Computed values

Within hybrid DFT (HSE06), a substitutional In impurity at the Sc site (In_{Sc}) in rock salt scandium monosulphide in Fm3̄m (1 in every 27 substituted) is found to have a density of states within about 0.4 eV of the Fermi energy of 0.358 states/eV per atom.